Calculated properties

Q: What does PBEsol give for tetragonal Co2Ir (I4/mmm, tetragonal) (2.5 GPa)?
A: The DOS within ~0.4 eV of EF is 1.336 states/eV per atom and the maximum site-projected spin moment is 1.456 μB.

Q: What does PBE give for a nanosheet of Sc2SeTe2?
A: The conduction band minimum below the vacuum level is 4.93 eV.

Q: What does PBEsol give for Sc5InN6 (Cmmm)?
A: The cell volume per atom is 11.4 A^3/atom.

Q: What does rSCAN give for orthorhombic Ga2B2N3Sb (Pmm2, orthorhombic)?
A: The DOS within ~0.2 eV of EF is 0.117 states/eV per atom.

Q: What does SCAN give for tetragonal Pb2Rh2O5 (P4/mmm, tetragonal)?
A: The magnetic moment is 0.23 Bohr magnetons per atom.

Task: estimate the LDA result for Ti2Ni2AlP (R3m).
Answer: computed direct gap Eg,dir 0.347 eV

Task: estimate the rev-vdW-DF2 result for trigonal InB5N3P3 (P3m1, trigonal) (remark: doubtful: the k-mesh, or the interpolation on it, may be too coarse).
Answer: DOS within ~0.4 eV of EF 0.096 states/eV per atom

Q: What does SevenNet-l3i5 (machine-learned potential) give for Al2NP (P3m1) (+1.5% biaxial strain in the (0001) plane, other dimensions held)?
A: The E_strain is 4.779 meV atom⁻¹ and the avg. in-plane stress (+ = tension) is 3.318 GPa.